crystal & system & functional & remark & result \\
\hline
Ru(C$_6$H$_6$)(TMM)-based thermal ALD of Ru on a Ru(0001) substrate with HCHO as the reactant gas & doses: 10 Pa for 2 s then 100 Pa for 10 s, with 5 s purges, tmm: trimethylenemethane & a mean-field microkinetic model on rev-vdW-DF2 (worse than guessing on published processes) & this model missed its lab check; the model has no sink for the precursor's carbon, so any that stays limits growth; no growth of Ru, with solid C favoured; that may be false, as this functional puts deposition too far uphill; not yet steady & net Ru deposition per ALD cycle at 200 °C 0.00 atoms/nm² \\
AB-type thermal ALD cycle (A = Ru$_3$(CO)$_{12}$, B = SiH$_3$Cl) for RuSi on the Ru/Si termination of CsCl-type RuSi(110) & doses: 10 Pa for 2 s then 100 Pa for 10 s, with 5 s purges & a mean-field microkinetic model on RPBE//rev-vdW-DF2 (worse than guessing on published processes) & this model missed its lab check; growth from the precursor alone may be false; the model has no sink for the precursor's carbon, so any that stays limits growth; saturation is unsure, as dense layers rebuild the surface; unlimited, CVD-like growth from an endless supply of gas, off the film's composition & net Ru deposition per ALD cycle at 200 °C 5500 atoms/nm²; net Si deposition per ALD cycle at 200 °C 12 atoms/nm²; net Ru deposition per ALD cycle at 300 °C 150000 atoms/nm²; net Si deposition per ALD cycle at 300 °C 18000 atoms/nm²; net Ru deposition per ALD cycle at 400 °C 140000 atoms/nm²; net Si deposition per ALD cycle at 400 °C 210000 atoms/nm² \\